When a neutral Ba vacancy in BaPtZn intermetallic (space group P63/mmc, No. 194) is calculated with DFT (r2SCAN), the change of the net moment by a vacancy is 0.00 μB.

When CsTeSe3 (space group P21/c, No. 14) is calculated with r2SCAN+rVV10, the net magnetic moment is 0.0 μB/atom.

We ran r2SCAN+rVV10 on NaAlSe2 (space group I-42d) and found that its density is 3.38 g/cm³, its energy above competing phases is -56 meV/atom and its cohesive energy is 3.78 eV/atom.

When titanium tantalum carbide (Ti2TaC3) (space group Pnma, No. 62) is calculated with DFT (r2SCAN) (remark: 100% if the elements aren't told apart), the share of the equilibrium shape on its main form of face is 67 %.